r²SCAN+rVV10 gives the etch step (*O)3Si(OH) + HF(g) + HF(g) → (*O)2SiF(OH) + *OH + HF(g) (HF breaking the Si-O back bond, with a second HF as the proton's relay) on a-SiO2 surface, OH coverage 4.1 nm⁻² (one Si at the site coordinated before the step to O at 1.60, 1.63, 1.64 and 1.64 Å, 1.45 nm² simulation cell) (remark: one patch of a glass that a learned potential made; one site of one small amorphous model; the surface is metastable, as it has a lower form) a Si-F distance at the transition state (a bond that the reaction forms) of 2.05 Å, a F-H distance at the transition state (a bond that the reaction forms) of 1.07 Å, a O-H distance at the transition state (a bond that the reaction forms) of 1.07 Å, a F-H distance at the transition state (a bond that the reaction breaks, shorter of two) of 1.24 Å, a F-H distance at the transition state (a bond that the reaction breaks, longer of two) of 1.34 Å and a Si-O distance at the transition state (a bond that the reaction breaks) of 1.78 Å.

r²SCAN+rVV10 predicts that the etch step (*Si)3Si• + COF2(g) → (*Si)3SiF + COF(g) (the dangling bond taking F from COF2) on Si(111), with one H on each top Si atom (1.15 nm² cell) has a Si-F distance at the transition state (a bond that the reaction forms) of 2.10 Å, a F-C distance at the transition state (a bond that the reaction breaks) of 1.53 Å and a lower bound on the transition state's imaginary frequency of 640 cm-1.